Calculated properties

Compound	Method	Remark	d_min(Al–Ru), adsorbate Al to surface Ru [Å]	Shortest adsorbate-surface Al-Al bond length [Å]	d_min(C–Ru), adsorbate C to surface Ru [Å]	d_min(N–Ru), adsorbate N to surface Ru [Å]	Length of the longest C-C bond within the adsorbed species [Å]	d(Al–C) in the adsorbate [Å]
Al/Ru-terminated RuAl(110) with adsorbed Al(N(CH3)2)2(EtCp)	rev-vdW-DF2	an adsorbate's ring lies on the surface, and has nearly left its metal	2.61	2.63	2.21	2.28	1.53	2.05